Formula; Space group; Theory; ω_log (r2SCAN) [meV]; λ⟨ω²⟩ (r2SCAN) [meV²]
Na₃PtH₄; Pmmm; DFT (r2SCAN); 45.6; 2349